DFT results

Calculations on gaseous NbFCl (name: chlorofluoroniobium) with ωB97M-V//ωB97X-D3(BJ) (remark: not checked against measurements; a ground state's spin is unsure) yield an electron affinity E(optimized neutral) − E(optimized anion) of 1.26 eV and a vertical electron detachment energy of the anion of 1.30 eV.
With ωB97M-V//ωB97X-D3(BJ), we obtain for gaseous BCl2(OH) (name: dichloro(hydroxy)borane) (remark: not checked against measurements; the ion is at best metastable) an electron affinity E(optimized neutral) − E(optimized anion) of -0.35 eV and a vertical electron detachment energy of the anion of 1.08 eV.
With PBE0-D3(BJ)//ωB97X-D3(BJ), we obtain for gaseous TiCl(NH2)2 (name: diamidochlorotitanium) (remark: not checked against measurements; a ground state's spin is unsure) an electron affinity E(optimized neutral) − E(optimized anion) of 0.52 eV and a vertical electron detachment energy of the anion of 1.01 eV.
Calculations on gaseous Si2H4 (name: disilene) with PBE0-D3(BJ)//ωB97X-D3(BJ) (remark: this method's mean absolute error is over its lab check's limit) yield an electron affinity E(optimized neutral) − E(optimized anion) of 1.34 eV.
With PBE0-D3(BJ)//ωB97X-D3(BJ), we obtain for gaseous S2 (name: disulfur) (remark: this method's mean absolute error is over its lab check's limit) an electron affinity E(optimized neutral) − E(optimized anion) of 1.59 eV.
With r2SCAN-D4//ωB97X-D3(BJ), we obtain for gaseous N2O (name: nitrous oxide) (remark: this method's mean absolute error is over its lab check's limit; the ion is at best metastable) an electron affinity E(optimized neutral) − E(optimized anion) of -0.10 eV.
Calculations on gaseous FSO3H (name: fluorosulfonic acid) with r2SCAN-D4//ωB97X-D3(BJ) (remark: not checked against measurements) yield an adiabatic electron affinity (AEA) with the anion as a loose complex of fragments of 2.26 eV and a VDE of the anionic complex of weakly interacting fragments of 4.29 eV.
With ωB97M-V//ωB97X-D3(BJ), we obtain for gaseous ZnEt(OiPr) (name: ethyl(isopropoxo)zinc) (remark: not checked against measurements; the ion is at best metastable) an electron affinity E(optimized neutral) − E(optimized anion) of -0.12 eV and a vertical electron detachment energy of the anion of 0.80 eV.
Calculations on gaseous Si(iBu)Cl2 (name: dichloro(isobutyl)silicon) with CCSD(T)//ωB97X-D3(BJ) yield an electron affinity E(optimized neutral) − E(optimized anion) of 2.25 eV.
Calculations on gaseous AsH2(OEt) (name: ethoxyarsine) with PBE0-D3(BJ)//ωB97X-D3(BJ) (remark: not checked against measurements; the ion is at best metastable) yield an electron affinity E(optimized neutral) − E(optimized anion) of -0.27 eV and a vertical electron detachment energy of the anion of 0.85 eV.
With ωB97M-V//ωB97X-D3(BJ), we obtain for gaseous Ni(CO)3(PMe3) (name: tricarbonyl(trimethylphosphine)nickel) (remark: not checked against measurements; the double hybrid and the other functionals disagree; the ion is at best metastable; a dipole-bound anion wouldn't show in this basis) an electron affinity E(optimized neutral) − E(optimized anion) of -0.56 eV.
With ωB97M-V//ωB97X-D3(BJ), we obtain for gaseous Mg(NHMe) (name: (methylamido)magnesium) (remark: not checked against measurements) an electron affinity E(optimized neutral) − E(optimized anion) of 1.12 eV.